DFT results

[r2SCAN+rVV10] MFM capacitor at V = 0 (film: Pca21 Hf0.5Zr0.5O2 (001), both electrodes: W (110)), 8 cation planes thick, ordered alloy, bcc W strained to fit the film, abrupt single-domain model, polarization counted from cubic fluorite, with Mo in place of all the outermost cations and 1 O added for each outermost cation at its top interface (remark: not checked against measurements): top-electrode bias that makes the up and down polarization states degenerate, to first order = 0.98 V